Calculated properties

r2SCAN gives an O atom (of a hydroxyl; neighbours Ga at 1.89 Å (which has 4 O), In at 2.16 Å (5 O), In at 2.61 Å (6 O); H at 1.040 Å; 1.04 Å from the defect) at interstitial H (charge +1; as a hydroxyl; nearest metals Ga at 2.4 Å, Ga at 2.7 Å, In at 2.8 Å, In at 2.8 Å and In at 2.8 Å) in amorphous In-Ga oxide (In:Ga = 1:1) (remark: not checked against measurements; a learned potential made the glass; without the cell's charged background, about 0.2 eV higher per unit of positive charge; with the core hole its sign may differ) an O 1s XPS binding energy shift (initial-state approximation) referenced to the mean of all O sites in the defect-free film of 1.09 eV and an initial-state chemical shift of the O 1s XPS binding energy from the same atom's defect-free value of 1.22 eV.
r2SCAN predicts that an O atom (bonded to 4 In; 3.30 Å from the defect) at an O vacancy holding one H (charge -1; as H on metal; the missing O was bonded to 1 In, 1 Ga and 1 Zn; nearest metals Ga at 1.8 Å, Zn at 1.9 Å, Zn at 2.5 Å, In at 2.7 Å and Ga at 3.6 Å) in a-InGaZnO (In:Ga:Zn = 2:1:2) (remark: not checked against measurements; a learned potential made the glass; it may ionize in a larger cell; metals trap two of the electrons, and in HSE06 such forms are almost never as stable as charge +1; without the cell's charged background, about 0.2 eV higher per unit of positive charge; with the core hole its sign may differ) has an O 1s XPS binding energy shift (initial-state approximation) referenced to the mean of all O sites in the defect-free film of -0.16 eV and an initial-state chemical shift of the O 1s XPS binding energy from the same atom's defect-free value of -0.12 eV.
r2SCAN predicts that an O atom (bonded to 3 In and 1 Ga; 3.14 Å from the defect) at an O vacancy (charge 0; the missing O was bonded to 1 Ga and 3 Zn; nearest metals Ga at 1.6 Å, Zn at 1.7 Å, Zn at 1.9 Å, Zn at 2.4 Å and Zn at 3.4 Å) in amorphous In-Ga-Zn oxide (In:Ga:Zn = 2:1:3) (remark: not checked against measurements; a learned potential made the glass; with the core hole its sign may differ) has an O 1s XPS binding energy shift (initial-state approximation) referenced to the mean of all O sites in the defect-free film of 0.14 eV and an initial-state chemical shift of the O 1s XPS binding energy from the same atom's defect-free value of -0.01 eV.
r2SCAN gives an O atom (bonded to 3 In; 3.02 Å from the defect) at interstitial H (charge -1; as a hydroxyl; nearest metals In at 2.4 Å, In at 2.7 Å, In at 2.7 Å, In at 3.3 Å and In at 3.4 Å) in amorphous ternary oxide containing indium and zinc in a mole ratio of 2 to 1 (remark: not checked against measurements; a learned potential made the glass; it may ionize in a larger cell; metals trap two of the electrons, and in HSE06 such forms are almost never as stable as charge +1; without the cell's charged background, about 0.2 eV higher per unit of positive charge; with the core hole its sign may differ) an O 1s XPS binding energy shift (initial-state approximation) referenced to the mean of all O sites in the defect-free film of 0.18 eV and an initial-state chemical shift of the O 1s XPS binding energy from the same atom's defect-free value of 0.07 eV.